Computed values

DFT-PBEsol gives orthorhombic ZnHgPb8Se8Te2 (space group Amm2) (remark: doubtful: the cell and its end members may not have kept one structure) a ΔH_mix relative to HgPb4Se4Te (I4mm) and ZnPb4Se4Te (I4mm) of -0.080 meV per atom.